DFT results

Task: estimate the MACE-MPA-0 (machine-learned potential) result for a neutral Sn-on-Cu antisite defect (Sn_Cu) in NiAs-type SnCu (32-atom simulation cell, Cu-rich chemical potentials).
Answer: defect formation energy 0.82 eV

Task: estimate the DFT (r2SCAN) result for a Mo atom occupying a W lattice site (Mo_W) in a sheet of tungsten disulfide (1 out of 12).
Answer: VBM depth below vacuum 5.95 eV